Simulation summary

formula	space group	system	theory	remark	energy relative to the Pmm2 order [meV/atom]
palladium platinum sulfide PdPtS2	No. 47	Pmmm-type order, 67% pairs of dissimilar atoms	HSEsol	doubtful: it includes the strain energy of another functional's geometry	0.830